We ran optB88-vdW//rev-vdW-DF2 on CH3CH2O adsorbed on Mo(110) precovered with 1.1 PhMe per nm² (1.75 nm² cell) (remark: the same calculation in rev-vdW-DF2 missed its lab check on clean surfaces; the clean surface's cell may differ in width) and found that its change in adsorption energy from the clean surface (positive if weaker) is 0.06 eV.